Calculated properties

At the GGA-PBEsol level, C at the Σ11 (332)[1-10] symmetric tilt grain boundary in bcc Mo (1.07 solute atoms per nm²) (remark: the same calculation in r2SCAN missed its lab check) shows a min. E_seg, E(most stable segregation site) − E(most stable site in bulk Mo) of -2.15 eV.